We ran at 532 nm, r2SCAN carried to HSE06's gap by Miller's rule on BePO2N (Cc) (wavelength: 532) and found that its maximum phase-matched d_eff at 532 nm is 0.34 pm/V, its phase-matched second-harmonic figure of merit d_eff²/n³ at a fundamental wavelength of 532 nm is 0.02 pm²/V², its powder SHG coefficient at 532 nm is 0.67 pm/V and its co-polarized second-harmonic d coefficient at 532 nm along the optimal direction is 1.13 pm/V.